At the HSE06 level, the (11-20) surface of LaNiGe (P63/mmc) (6.2 Å film) shows a density of states N(E) averaged over approximately E$_F$ ± 0.2 eV of 0.768 states/eV per atom.
At the r2SCAN+SOC level, a (10$\bar{1}$0) slab of CuAu$_2$Sr (R$\bar{3}$m, no. 166) (5.1 Å film) (remark: doubtful) shows a density of states N(E) averaged over approximately E$_F$ ± 0.2 eV of 0.380 states/eV per atom.
According to LDA, a (100) slab of Ga$_3$NAsSb (Imm2, no. 44) (11.2 Å film) has a density of states N(E) averaged over approximately E$_F$ ± 0.2 eV of 0.118 states/eV per atom.
According to r2SCAN+SOC, AgSr$_8$ (I4/mmm, no. 139) has a density of states N(E) averaged over approximately E$_F$ ± 0.2 eV of 1.046 states/eV per atom.
At the PBEsol level, a (100) slab of Bi$_2$CuY (P4/nmm, no. 129) (4.5 Å film) (remark: doubtful) shows a density of states N(E) averaged over approximately E$_F$ ± 0.2 eV of 0.228 states/eV per atom.
At the MS-B86bl level, a (110) slab of PtCoSi (F$\bar{4}$3m, no. 216) (9.6 Å film) shows a density of states N(E) averaged over approximately E$_F$ ± 0.2 eV of 0.551 states/eV per atom.
At the vdW-DF-cx level, a (11$\bar{2}$0) slab of ZrBaP$_2$ (R$\bar{3}$m, no. 166) (5.9 Å film) shows a density of states N(E) averaged over approximately E$_F$ ± 0.2 eV of 0.607 states/eV per atom.
According to PBEsol, a (001) slab of InCo$_8$ (I4/mmm, no. 139) (3.6 Å film) has a density of states N(E) averaged over approximately E$_F$ ± 0.2 eV of 1.131 states/eV per atom, an electron spin polarization in an energy window around E$_F$ of -66.26 % and a maximum local spin moment of 1.784 Bohr magnetons.
At the vdW-DF-cx level, a sheet of ZrV2SnSe8 (C2) (1 layer) shows a density of states N(E) averaged over approximately E$_F$ ± 0.2 eV of 0.476 states/eV per atom, an electron spin polarization in an energy window around E$_F$ of 78.20 % and a maximum local spin moment of 1.230 Bohr magnetons.
According to r2SCAN, Al$_3$Au$_2$RhZrHf$_2$ (Amm2, no. 38) has a density of states N(E) averaged over approximately E$_F$ ± 0.2 eV of 0.426 states/eV per atom.
According to HSE06, a (100) slab of AlCoLa (Pbcm, no. 57) (5.6 Å film) has a density of states N(E) averaged over approximately E$_F$ ± 0.2 eV of 0.601 states/eV per atom.
According to r2SCAN+SOC, Au$_6$SrSi (R$\bar{3}$m, no. 166) has a density of states N(E) averaged over approximately E$_F$ ± 0.2 eV of 0.342 states/eV per atom.
According to PBEsol, a (100) slab of Ru$_3$Cr (Imm2, no. 44) (8.0 Å film) has a density of states N(E) averaged over approximately E$_F$ ± 0.2 eV of 1.222 states/eV per atom.
At the HSE03 level, a (10$\bar{1}$0) slab of Sn$_2$Al$_3$RuY$_3$ (P$\bar{6}$2m, no. 189) (12.4 Å film) shows a density of states N(E) averaged over approximately E$_F$ ± 0.2 eV of 0.338 states/eV per atom.
According to HSE06, the (010) surface of Sc2Pt4AlGe (Amm2) (3.5 Å film) (remark: doubtful) has a density of states N(E) averaged over approximately E$_F$ ± 0.2 eV of 0.394 states/eV per atom.
According to PBEsol, a (010) slab of Al$_3$CoTi$_4$ (Cm, no. 8) (6.0 Å film) has a density of states N(E) averaged over approximately E$_F$ ± 0.2 eV of 1.075 states/eV per atom.